Simulation summary

r2SCAN+rVV10 run on alpha-cristobalite SiO₂ (101) surface carrying 4.9 × 10¹⁴ single silanols/cm², gain peak (mostly the bend of OH bonded to Hf and Si) in the infrared difference spectrum (after less before, reacting groups only, field normal to the surface, 20 cm-1 line width) of the step O-H* + HfBr4 → O-HfBr3* + HBr, 1.6 nm² surface cell (remark: such values missed their lab check in r2SCAN+rVV10; the product may have lower forms) finished: harmonic frequency = 1151 cm⁻¹
rev-vdW-DF2 run on otherwise H-covered Si(001)-2×1, band of the umbrella of GeH3 bonded to Si (2 modes per cell) at the reacting site after the step Ge2H6(g) → GeH3* + GeH3* (at the two atoms of one dimer (bare Si and bare Si)), 2.4 nm² cell (remark: the product may have lower forms) finished: intensity-weighted mean harmonic frequency = 746 cm⁻¹